Simulation summary

With r2SCAN, we obtain for Li2NbSbO6 [R3] a magnetization M of 0.00 μ_B/atom.
Calculations on Y4Pt4O13 [Imm2] with r2SCAN yield a ΔH_f of -2.22 eV atom⁻¹.